CO$_2$* dissociation to CO* + O* on the RuAl(110) surface exposing both Al and Ru; rev-vdW-DF2; stretched O-C bond length in the TS geometry (bond breaking): 1.62 Å; magnitude of the TS imaginary frequency with the slab atoms held fixed: 355 cm⁻¹; total net Bader charge of the adsorbed species in the TS geometry: -1.15 e; zero-point energy correction to the forward activation energy: -0.04 eV